| formula | symmetry | case | functional | remark | result |
|---|---|---|---|---|---|
| GaKSSe | C2/m | - | r2SCAN meta-GGA | doubtful | reciprocal of the direction-averaged inverse hole effective mass 0.486 mₑ |
| Sn4SiGe3 | Pmm2 | - | SOGGA | - | DOS within ~0.2 eV of E_F 0.129 states/eV per atom |
| Ni2CoFe | P4/mmm | +2% isotropic strain within the (001) plane | MACE-MPA-0 (machine-learned potential) | without LO-TO splitting | maximum zone-center phonon frequency (no LO-TO splitting) 239 cm^-1 |
| MgZn3Hg2O6 | Pm | - | HSE06 hybrid DFT | - | mean separation ⟨d⟩ between zinc and its 6 closest neighbors 2.144 Å; mean separation ⟨d⟩ between magnesium and its 6 closest neighbors 2.125 Å |
| ZnCu2SiS2Se2 | Fmm2 | -1% isotropic strain within the (001) plane | BLYP | - | theoretical min. direct gap 0.496 eV |
| W2VTi | P4/mmm | - | r2SCAN meta-GGA | - | ρλ perpendicular to the c-axis 4.638 10⁻¹⁶ Ω m²; ρλ along the c-axis 6.008 10⁻¹⁶ Ω m² |
| Cs2PtP2 | Cmcm | - | PET-OMAD-S (machine-learned potential) | - | G_VRH 10.06 GPa; E_Hill 25.73 GPa; polycrystalline Poisson's ratio ν (Hill average) 0.279; polycrystalline longitudinal sound velocity 2.414 km s⁻¹; aggregate shear-wave velocity V_S 1.336 km s⁻¹; Debye temperature (elastic) 141.3 K |
| Sr3SeTe2 | P-3m1 | - | PET-OMAD-S (machine-learned potential) | - | V/N 33.8 Å^3/atom |